Q: What does r2SCAN+SOC give for substitutional vanadium on the molybdenum site in A15 Mo$_3$Pt (substituted fraction x = 1/24) (remark: doubtful: it includes the strain energy of another functional's geometry)?
A: The substitution energy is -0.5 eV.

Task: estimate the vdW-DF-C09 result for Zn substituting for Li in LiLuC2O6 (R-3) (1 in 4) (remark: doubtful).
Answer: net spin moment of the cell 0.358 μB and largest spin moment on one atom 0.032 μB

Task: estimate the HISS result for the (10$\bar{1}$0) facet of CsMnBr$_3$ (P6$_3$/mmc) (19.6-Å-thick slab) (remark: not the ground state).
Answer: largest spin moment on one atom 4.692 μB

Task: estimate the LDA result for the point defect Sb$_{\mathrm{Te}}$ (site 1 of 4) in ZrSeTe (Cm) (substituted fraction x = 1/12) (remark: doubtful: it includes the strain energy of another functional's geometry).
Answer: substitution energy 1.3 eV

Q: What does N12 give for the (010) surface of CsBC2F8 (P21/m) (11.3 Å film) (remark: doubtful: it includes the strain energy of another functional's geometry)?
A: The surface energy is 0.0 J/m².

Q: What does BLYP give for the point defect V$_{\mathrm{Pt}}^{0}$ in CaPt$_4$Ag (F$\bar{4}$3m) (24-atom host supercell, chemical potentials taken from the elemental phases) (remark: doubtful: it includes the strain energy of another functional's geometry)?
A: The defect formation energy is 0.9 eV.

Task: estimate the rev-vdW-DF2 result for Cd$_2$Hg$_2$ZnS$_5$ (I$\bar{4}$m2).
Answer: hole mass (harmonic mean over directions) 0.142 m_e

Task: estimate the PBEsol result for the point defect Ta$_{\mathrm{Mo}}^{0}$ (site 2 of 2) in TaWMo$_2$N$_4$ (C2) (24-atom host supercell, chemical potentials taken from the elemental phases).
Answer: defect formation energy -1.7 eV